Simulation summary

| formula | space group | case | functional | remark | result |
|---|---|---|---|---|---|
| CoAg | P3m1, no. 156 | -1.5% biaxial strain parallel to (0001), zero out-of-plane strain | DFT (PBEsol) | - | ⟨dNN⟩ 2.500 Å; min. Ag–1NN distance 2.641 Å; first-shell Ag bond distance (max.) 2.914 Å |
| Cr6CdGe | Pm-3, no. 200 | +0.8% (001) biaxial strain | DFT (PBEsol) | - | mean density of states in a window of roughly ±0.2 eV centred on EF 0.699 states/eV per atom; energy difference ΔE with respect to the unstrained lattice 1.892 meV atom⁻¹; mean in-plane normal stress in the tension-positive convention 3.211 GPa |
| Si3P4 | P6_3/m, no. 176 | - | PET-OMat-S (machine-learned potential) | - | energy relative to the I-43d phase 55.47 meV atom⁻¹ |
| carbon (C) | - | two-dimensional (2D) nanosheet, under an in-plane biaxial strain of +0.8% | SCAN | doubtful | WF 4.31 eV |
| Cd3TeS2 | Cmc2_1, no. 36 | +1.2% uniaxial deformation along [100] | DFT (r2SCAN) | - | energy difference ΔE with respect to the unstrained lattice 0.463 meV atom⁻¹; uniaxial stress (tension positive) 0.532 GPa |
| titanium orthosilicate (TiSiO4) | Cmmm, no. 65 | - | GW (G0W0 from PBE) | - | calculated band gap 2.87 eV |
| NiAg | R-3m, no. 166 | - | DFT (LDA) | - | mean density of states in a window of roughly ±0.2 eV centred on EF 1.000 states/eV per atom; average vF 3.180 10⁵ m/s; spin polarization near the Fermi level -42.57 %; highest spin moment of any atom 0.268 Bohr magnetons |
| MnN | Fm-3m | - | DFT (PBEsol) | not the ground state | net spin moment 1.30 μB per atom |